According to LC-ωPBE-D3(BJ)/SMD//B3LYP-D4 with no outer waters, the aqueous ligand substitution [Ru(H2O)6]³⁺ + C2H7NO → [Ru(C2H7NO)(H2O)4]³⁺ + 2 H2O (ligand, in any protonation state: ethanolamine) (remark: the same calculation in ωB97M-V/SMD missed its lab check; the method's mean absolute error on like measurements is 8.8 log units) has a log₁₀ K_bind (25 °C) of 17.1.

At the ωB97M-V/SMD//B3LYP-D4 with no outer waters level, the formation of [Au(NH2OH)(H2O)]⁺ from [Au(H2O)2]⁺ and NH2OH in aqueous solution with release of H2O (ligand, in any protonation state: hydroxylamine) (remark: this method missed its lab check; the method's mean absolute error on like measurements is 8.1 log units) shows a log₁₀ K_bind (25 °C) of 10.1 and a standard molar Gibbs energy of reaction at 25 °C of -57.6 kJ/mol.

At the PBE0-D3(BJ)/SMD//B3LYP-D4 with no outer waters level, the aqueous ligand substitution [Ga(H2O)6]³⁺ + C3H10N2 → [Ga(C3H10N2)(H2O)4]³⁺ + 2 H2O (ligand, in any protonation state: 1,3-diaminopropane) (remark: the same calculation in ωB97M-V/SMD missed its lab check; the method's mean absolute error on like measurements is 8.8 log units) shows a log₁₀ K_bind (25 °C) of 19.3.

According to r2SCAN-D4/SMD//B3LYP-D4 with 12 explicit outer waters, the aqueous equilibrium [Co(H2O)6]²⁺ + H2PO4⁻ ⇌ [Co(H2PO4)(H2O)5]⁺ + H2O (ligand, in any protonation state: phosphate) (remark: the same calculation in ωB97M-V/SMD missed its lab check; the method's mean absolute error on like measurements is 1.9 log units) has a log₁₀ K_bind (25 °C) of 2.0.

At the ωB97M-V/C-PCM//B3LYP-D4 with no outer waters level, the aqueous equilibrium [Au(S2O3)(H2O)]⁻ + S2O3²⁻ ⇌ [Au(S2O3)2]³⁻ + H2O (ligand, in any protonation state: thiosulfate) (remark: the same calculation in ωB97M-V/SMD missed its lab check) shows a log₁₀ K_bind (25 °C) of 16.9.

At the r2SCAN-D4/SMD//B3LYP-D4 with no outer waters level, the reaction between neutral C6H5N3 and the [Cu(H2O)4]⁺ cation in water that yields [Cu(C6H5N3)(H2O)2]⁺ and releases 2 H2O (ligand, in any protonation state: benzotriazole) (remark: the same calculation in ωB97M-V/SMD missed its lab check; the method's mean absolute error on like measurements is 8.8 log units) shows a log₁₀ K_bind (25 °C) of 7.4.

According to DLPNO-CCSD(T)/CBS//B3LYP-D4 plus ωB97M-V/SMD solvation with no outer waters, the aqueous equilibrium [Sc(H2O)7]³⁺ + Cl⁻ ⇌ [ScCl(H2O)7]²⁺ (remark: the same calculation in ωB97M-V/SMD missed its lab check; the method's mean absolute error on like measurements is 9.5 log units) has a log₁₀ K_bind (25 °C) of 6.9.

At the ωB97M-V/C-PCM//B3LYP-D4 with no outer waters level, the aqueous ligand substitution [Ru(H2O)6]³⁺ + C6H15NO3 → [Ru(C6H15NO3)(H2O)3]³⁺ + 3 H2O (ligand, in any protonation state: triethanolamine) (remark: the same calculation in ωB97M-V/SMD missed its lab check) shows a log₁₀ K_bind (25 °C) of 22.8.

At the r2SCAN-D4/SMD//B3LYP-D4 with no outer waters level, the complexation reaction [WCl5(H2O)] + Cl⁻ ⇌ [WCl6]⁻ + H2O in aqueous solution (remark: the same calculation in ωB97M-V/SMD missed its lab check; the method's mean absolute error on like measurements is 8.8 log units; a structure keeps a stray imaginary mode) shows a log₁₀ K_bind (25 °C) of 11.6.

According to r2SCAN-D4/SMD//B3LYP-D4 with 12 explicit outer waters, the solution-phase equilibrium C4H4O5²⁻ + [Zn(H2O)6]²⁺ ⇌ [Zn(C4H4O5)(H2O)5]⁰ + H2O (solvent: water) (ligand, in any protonation state: L-malate) (remark: the same calculation in ωB97M-V/SMD missed its lab check; the method's mean absolute error on like measurements is 1.9 log units) has a log₁₀ K_bind (25 °C) of 7.8.

At the r2SCAN-D4/SMD//B3LYP-D4 with 12 explicit outer waters level, the aqueous equilibrium [Ni(C3H4N2)(H2O)5]²⁺ + C3H4N2 ⇌ [Ni(C3H4N2)2(H2O)4]²⁺ + H2O (ligand, in any protonation state: pyrazole) (remark: the same calculation in ωB97M-V/SMD missed its lab check; the method's mean absolute error on like measurements is 1.9 log units) shows a log₁₀ K_bind (25 °C) of 2.4.

At the ωB97M-V/SMD//B3LYP-D4 with 12 explicit outer waters plus a DLPNO-CCSD(T) correction found without them level, the aqueous equilibrium [Zn(H2O)6]²⁺ + C5H5N ⇌ [Zn(C5H5N)(H2O)5]²⁺ + H2O (ligand, in any protonation state: pyridine) (remark: the same calculation in ωB97M-V/SMD missed its lab check; the method's mean absolute error on like measurements is 2.3 log units) shows a log₁₀ K_bind (25 °C) of 3.6.

According to PBE0-D3(BJ)/SMD//B3LYP-D4 with no outer waters, the aqueous equilibrium [YF4(H2O)3]⁻ + F⁻ ⇌ [YF5(H2O)]²⁻ + 2 H2O (remark: the same calculation in ωB97M-V/SMD missed its lab check; the method's mean absolute error on like measurements is 8.8 log units) has a log₁₀ K_bind (25 °C) of 13.1.

At the r2SCAN-D4/SMD//B3LYP-D4 with no outer waters level, the aqueous equilibrium [Ni(H2O)6]²⁺ + HO2⁻ ⇌ [Ni(HO2)(H2O)5]⁺ + H2O (ligand, in any protonation state: peroxide) (remark: the same calculation in ωB97M-V/SMD missed its lab check; the method's mean absolute error on like measurements is 8.8 log units) shows a log₁₀ K_bind (25 °C) of 13.2.

According to ωB97M-V/C-PCM//B3LYP-D4 with no outer waters, complex formation in water (SO4²⁻ + [Au(H2O)4]³⁺ ⇌ [Au(HSO4)(OH)(H2O)2]⁺ + H2O) (ligand, in any protonation state: sulfate) (remark: the same calculation in ωB97M-V/SMD missed its lab check) has a log₁₀ K_bind (25 °C) of 50.5.

At the r2SCAN-D4/SMD//B3LYP-D4 with no outer waters level, the formation of [Cu(CH4N2S)(H2O)3]⁺ from [Cu(H2O)4]⁺ and CH4N2S in aqueous solution with release of H2O (ligand, in any protonation state: thiourea) (remark: the same calculation in ωB97M-V/SMD missed its lab check; the method's mean absolute error on like measurements is 8.8 log units) shows a log₁₀ K_bind (25 °C) of 10.8.